Q: What does PBEsol ΔSCF on r2SCAN+rVV10 geometries give for a Zr atom (in C6H18N3Zr; bonded to 3 N, and to 2 O of the surface) of the adsorbed product of the step O-H* + Zr(NMe2)4 → O-Zr(NMe2)3* + HNMe2 on hydroxylated (-111) face of monoclinic-phase HfO2 bearing 2.3 terminal and 2.3 bridging OH groups per square nanometer (adsorbate coverage of 0.76 per nm²) (remark: not checked against measurements; the product may have lower forms; less sure for a transition metal in a compound)?
A: The core-level Zr 3d5/2 binding-energy shift (relative to Zr bonded to 4 N in gaseous Zr(NMe2)4) is 0.52 eV.

Task: estimate the r2SCAN ΔSCF on r2SCAN+rVV10 geometries result for a surface Zr atom (bonded to 6 O; 1.7 Å below the surface's top heavy atom; one of 3 alike) of hydroxylated (-111) surface of monoclinic ZrO2 with 4.5 bridging OH groups per nm² (remark: its lab check passed, but had no case like this; less sure for a transition metal in a compound).
Answer: Zr 3d5/2 core-level shift with respect to the substrate line -0.22 eV, Zr 3d5/2 BE shift from the substrate line (initial-state part only) -0.36 eV and final-state component of the Zr 3d5/2 CLS (referenced to the substrate line) 0.14 eV

Q: What does PBEsol ΔSCF on r2SCAN+rVV10 geometries give for a Zr atom (in C4H13N2OZr; bonded to 2 N and O, and to 2 O of the surface) of the adsorbed product of the step O-Zr(NMe2)3* + H2O → O-Zr(NMe2)2(OH)* + HNMe2 (earlier: Zr(NMe2)4 binds at O-H and loses NMe2 as HNMe2) on α-cristobalite SiO2(101) with 4.9 single silanols per nm² (coverage 0.61 per nm²) (remark: not checked against measurements; the product may have lower forms; less sure for a transition metal in a compound)?
A: The core-level Zr 3d5/2 binding-energy shift (relative to Zr bonded to 4 N in gaseous Zr(NMe2)4) is 1.79 eV.

Q: What does PBEsol ΔSCF on r2SCAN+rVV10 geometries give for a Zr atom (bonded to 4 N, and to O of the surface) of intact adsorbed Zr(NEtMe)4 on hydroxylated α-Al2O3(0001), with 15.3 bridging OH per nm² (coverage 0.73 per nm²) (remark: not checked against measurements; less sure for a transition metal in a compound)?
A: The core-level Zr 3d5/2 binding-energy shift (relative to Zr bonded to 4 N in gaseous Zr(NEtMe)4) is -0.38 eV.

Task: estimate the RPBE ΔSCF on r2SCAN+rVV10 geometries result for a Zr atom (bonded to 4 Cl, and to Ni of the surface) of intact adsorbed ZrCl4 on pristine NiAl(110) (adsorbate coverage of 1.08 per nm²) (remark: not checked against measurements; less sure for a transition metal in a compound).
Answer: work-function-corrected Zr 3d5/2 binding energy shift vs. Zr with 4 bonded Cl neighbours in ZrCl4 vapour (Φ of the adsorbate-free surface added) -3.91 eV

Task: estimate the r2SCAN ΔSCF on r2SCAN+rVV10 geometries result for a Zr atom (bonded to 4 N, and to 2 Si of the surface) of intact adsorbed Zr(NMe2)4 on clean Si(100)-p(2×2) surface with asymmetric dimers (adsorbate coverage of 0.85 per nm²) (remark: not checked against measurements; less sure, as electrons probably drifted into a level that the hole pulls down; less sure for a transition metal in a compound).
Answer: core-level Zr 3d5/2 binding-energy shift (relative to Zr bonded to 4 N in gaseous Zr(NMe2)4) 0.51 eV and final-state (screening) part of the Zr 3d5/2 shift (relative to Zr bonded to 4 N in gaseous Zr(NMe2)4) -2.23 eV

Task: estimate the PBEsol ΔSCF on r2SCAN+rVV10 geometries result for a Zr atom (bonded to 4 Cl, and to 4 Rh of the surface) of intact adsorbed ZrCl4 on Rh(111) (clean surface) (adsorbate coverage of 1.01 per nm²) (remark: not checked against measurements; less sure for a transition metal in a compound).
Answer: work-function-corrected Zr 3d5/2 binding energy shift vs. Zr with 4 bonded Cl neighbours in ZrCl4 vapour (Φ of the adsorbate-free surface added) -3.56 eV